{"formula": "aluminum telluride", "sg": "Cc", "xc": "r²SCAN+rVV10 and r²SCAN", "hole effective mass including the polaron correction [m0]": 0.68}
{"formula": "aluminate sodalite Cd4Al6O12S", "case": "at 300 kelvin", "xc": "r²SCAN", "median phonon group velocity (heat-carrying modes) [km/s]": 2.5}
{"formula": "yttrium iron cobalt silicide Y2Fe3CoSi4", "sg": "P-4m2", "xc": "r²SCAN+SOC", "m_orb(Co) for M ∥ c [μB]": 0.028, "orbital moment of Co for a-axis magnetisation [μB]": 0.023}
{"formula": "BaLaAlO4", "sg": "P212121", "xc": "GW (G₀W₀@r²SCAN)", "theoretical energy band gap [eV]": 6.77}